Q: What does r2SCAN ΔSCF on r2SCAN+rVV10 geometries give for a surface Si atom (bonded to H and 2 Si, and to C of the adsorbate; 1.6 Å below the adsorbate-free surface's top heavy atom) beside reacted CO2 (inserted into a surface Si-Si bond) on Si(100)-(2×1), with one NH2 and one H on each dimer, and every NH2 on the same side of the row (coverage 0.85 per nm²) (remark: other products may be lower)?
A: The core-level Si 2p3/2 binding energy (from the vacuum level of the adsorbate-free surface, calibrated to one measured line) is 103.91 eV, the core-level Si 2p3/2 binding-energy shift (relative to the substrate's own line) is 0.66 eV, the initial-state part of the Si 2p3/2 shift (relative to the substrate's own line) is 0.18 eV and the final-state (screening) part of the Si 2p3/2 shift (relative to the substrate's own line) is 0.48 eV.

Task: estimate the PBEsol ΔSCF on r2SCAN+rVV10 geometries result for a Si atom (in C6H15O3Si; bonded to 3 O, and to O of the surface) of reacted Si(OEt)4 (split into C6H15O3Si (on Hf and O) and C2H5O (on Hf)) on monoclinic HfO₂(001) after fluorination, with 7.6 F atoms/nm² in bridge sites (0.95 nm⁻² coverage) (remark: its lab check passed, but had no case like this; one of several forms of this termination; the surface is metastable, as it has a lower form; other products may be lower).
Answer: core-level Si 2p3/2 binding energy (from the vacuum level of the adsorbate-free surface, calibrated to one measured line) 108.17 eV

Task: estimate the RPBE ΔSCF on r2SCAN+rVV10 geometries result for a surface Si atom (bonded to 4 Ni and Si, and to Hf of the adsorbate; 0.2 Å above the adsorbate-free surface's top heavy atom) beside intact adsorbed Hf(NMe2)4 on bare NiSi(010), in the setting Pnma, whose b is the shortest axis (coverage 0.44 per nm²) (remark: its lab check passed, but had no case like this; the thin slab distorts; the surface is metastable, as it has a lower form; partly dissociated, with a bond stretched by over 18%).
Answer: core-level Si 2p3/2 binding energy (from the Fermi level, calibrated to one measured line) 98.79 eV and core-level Si 2p3/2 binding-energy shift (relative to the substrate's own line) -0.89 eV

Q: What does r2SCAN ΔSCF on r2SCAN+rVV10 geometries give for a surface Si atom (bonded to 3 N, and to O of the adsorbate; 0.2 Å above the adsorbate-free surface's top heavy atom) beside intact adsorbed H2O on bare β-Si3N4(10-10) (coverage 0.76 per nm²) (remark: its lab check passed, but had no case like this)?
A: The core-level Si 2p3/2 binding energy (from the vacuum level of the adsorbate-free surface, calibrated to one measured line) is 108.57 eV, the core-level Si 2p3/2 binding-energy shift (relative to the substrate's own line) is 1.18 eV, the initial-state part of the Si 2p3/2 shift (relative to the substrate's own line) is 0.93 eV and the final-state (screening) part of the Si 2p3/2 shift (relative to the substrate's own line) is 0.25 eV.